Simulation summary

Mo(1 1 0) (17.6 Å film) was studied in revPBE (remark: doubtful: it includes the strain energy of another functional's geometry), where its surface energy per unit area equals 2.76 J/m². As measured, Mo (bcc, Im-3m) has a mean surface energy of 2.2 J/m².
PbCdSSe(11-20) [R3m] (8.3 Å film) was studied in r²SCAN+rVV10, where its computed lowest direct band-gap energy E_dir equals 2.186 eV.
ZnO(10-10) (5.6 Å film) was studied in PBE+U (remark: doubtful: it includes the strain energy of another functional's geometry), where its surface energy per unit area equals 0.86 J/m².
Hf substituting for Zr (site 3 of 3) in ZrTiN2 [P2/m] (12.5% Hf) was studied in DFT-PBEsol, where its cell length a equals 5.376 Å, its length of lattice vector b equals 3.109 Å, its cell length c equals 10.27 Å, its mean dopant–neighbour distance over the 6 closest atoms equals 2.246 Å and its relative variation of the volume per atom equals -0.153 %.